First-principles data

compound  method  remark  interface separation energy [J/m^2]  work of adhesion Wad (at most 2γ_metal) [J/m^2]  contact angle [degrees]
Ce(001) on CaO(001) (rock salt structure)  r2SCAN+rVV10  this method failed a lab check: a work of adhesion's change between two substrates  0.920  0.917  112